Simulation summary

amorphous Ga-Zn mixed oxide with a molar Ga-to-Zn ratio of 1:2, O atom (bonded to 1 Ga and 3 Zn; 3.09 Å from the defect) at an O vacancy holding one H (charge +1; as H on metal; the missing O was bonded to 4 Zn; nearest metals Zn at 1.7 Å, Zn at 1.9 Å, Zn at 2.1 Å, Zn at 2.4 Å and Zn at 3.4 Å)
functional: r²SCAN
remark: such values missed their lab check; a learned potential made the glass
C_Q (e²qQ/h) of ¹⁷O: 2.16 MHz
electric field gradient asymmetry parameter: 0.61

diamond cubic Si (Fd-3m), Ga on Si's site next to Se on Si's site, in its lowest form at each charge
functional: HSE
isotropic elastic dipole in charge state +1 with the Fermi level at the VBM (positive for lattice expansion): 5.0 eV

amorphous Ga-Zn mixed oxide with a molar Ga-to-Zn ratio of 1:5, Ga atom (bonded to 4 O at 1.83 to 1.91 Å), defect-free, quenched sample 4
functional: r2SCAN with semicore states
remark: such values missed their lab check; a learned potential made the glass
⁷¹Ga quadrupolar coupling constant C_Q: 17.7 MHz

(0001)-oriented cobalt with a clean surface, removal of one surface atom as Co(g), 0.63 nm² cell
functional: r2SCAN+rVV10
remark: not checked against measurements; an upper bound
ΔE_removal at the most favorable site found, with any ligands drawn from the surface: 6.23 eV

diamond-cubic Ge (Fd-3m), N on Ge's site next to interstitial O, at the measured lattice, charge 0, spin 1/2, about C1 symmetry, nucleus: Ge with 4 Ge at 2.45 Å, 6.17 Å from the atom with the most spin
functional: DD-PBE0 on HSE06 geometries
remark: the isotropic part lacks core polarization
⁷³Ge isotropic HF parameter a: -11.3 MHz
⁷³Ge axial hyperfine parameter b (defined by A∥ = a + 2b): -1.01 MHz

cubic ordered Mg0.25Zn0.75Se (P-43m), gallium-on-magnesium substitution (Ga(Mg)), an ordered alloy
functional: r²SCAN
unpaired-electron count n_unp at a net charge of +1: 0.0
unpaired-electron count n_unp at a net charge of 0: 1

SiH3Cl on Co/Si-terminated CoSi(100) with 4.3 preadsorbed PF3 per nm², 1.17 nm² cell
functional: RPBE//rev-vdW-DF2
remark: a rough estimate, and no saddle; the path's top lies elsewhere
energy barrier for the molecule to penetrate the adlayer, relative to the gas phase: 1.63 eV

bare Au(111), ordered monolayer of the amine C6H7N (R-NH2 → RNH2*, R = phenyl), 3.43 molecules per nm², 1 per cell
functional: BEEF-vdW on rev-vdW-DF2 geometries
remark: not checked against measurements; without the herringbone reconstruction
per-molecule reaction energy ΔE_r (from the uncoated surface and gaseous reactant, ΔE_r < 0 favorable): -0.38 eV
WF of the uncoated surface: 5.37 eV

diffusion of Zn along the (11-22)[1-100] symmetric tilt GB in hcp Ru
functional: GGA-PBEsol
remark: the same calculation in r2SCAN missed its lab check
Arrhenius activation energy for diffusion along [1-100], including any point-defect formation term: 4.27 eV
Arrhenius activation energy for diffusion along [11-2-3], including any point-defect formation term: 3.75 eV
activation energy in the easiest direction minus the bulk value: -1.24 eV
segregation-corrected activation energy difference, Q_gb + E_seg − Q_bulk (easiest direction): -1.59 eV

SiH3CH3* dissociating to CH3* + SiH3* on Si/Ti-terminated C54 TiSi2(131) in the a < b < c axis convention
functional: RPBE//rev-vdW-DF2
remark: not checked against measurements
reaction energy with each species adsorbed separately: -0.28 eV

amorphous form of InGaZnO4, hydroxyl's O at interstitial H (charge +1)
functional: r²SCAN
remark: such values missed their lab check; a learned potential made the glass; some sites aren't minima in HSE06; some sites include a lasting rearrangement of the glass
mean magnitude of the ¹⁷O quadrupolar coupling constant C_Q over the 12 sites coordinated by 1 In and 2 Zn: 5.18 MHz

clean Ga-adatom GaN(0001)-(2×2) surface, neutral Y atom on Ga's site, 1.05 nm² cell
functional: RPBE//r2SCAN+rVV10
remark: r2SCAN+rVV10 missed its lab check; includes a rearrangement of the surface
energy change on moving the solute from the fifth atomic layer to a top-layer site that carries an adatom (negative if favourable): -0.33 eV
segregation energy from the fifth atomic layer to a threefold site in the top atomic layer (negative if favorable): -1.71 eV
ΔE_seg from the 5th to the 3rd atomic layer (negative favours segregation): -0.12 eV